Computed values

Cs2RuCl2Br4 (I4/mmm), neutral Cl-on-Br antisite, 36-atom cell
functional: HSE06
remark: doubtful
calculated maximum bandgap in the neighbourhood of the Fermi energy: 1.506 eV
calculated energy of the lowest unoccupied state relative to the highest occupied state: 1.506 eV

trigonal RuCd2C6N6 (P-31m)
functional: r2SCAN50
calculated maximum bandgap in the neighbourhood of the Fermi energy: 7.278 eV
calculated energy of the lowest unoccupied state relative to the highest occupied state: 7.278 eV

orthorhombic Cu2SnTe3 (Imm2), substitutional mercury impurity at the copper site (Hg_Cu), 1 out of 10
functional: PBEsol
remark: doubtful: it relaxed to a cell whose proportions differ from the given one's by over 8%
mean density of states in a window of roughly ±0.4 eV centred on E_F: 0.326 states/eV per atom

trigonal ordered Hg0.25Zn0.75S0.5Se0.5 (P3m1), neutral sulfur vacancy (V_S) (site 2 of 4), 48-atom cell, chemical potentials of the pure elements
functional: PET-OMat-S (machine-learned potential)
E_f: 1.3 eV

tetragonal cadmium indium selenide (I-42m), neutral indium-on-cadmium antisite defect (In_Cd), calculated in a cell of 28 atoms
functional: r2SCAN
mean outward relaxation of the nearest neighbours around the defect: -0.023 Å
max. displacement of host atoms: 0.040 Å

Ga5N2As2Sb (R3m), (11-20) surface, 5.6 Å film
functional: PBEsol
E_vac − E_CBM: 4.5 eV

tetragonal K2PtH4 (P4_2/mnm), (100) slab, film thickness 5.6 Å
functional: MS2
remark: doubtful: it includes the strain energy of another functional's geometry
surface energy γ: 0.2 J m⁻²

Na3Sn2F6Cl (R-3c)
functional: r2SCAN+rVV10
remark: doubtful: it includes the strain energy of another functional's geometry
E_f: -2.6 eV atom⁻¹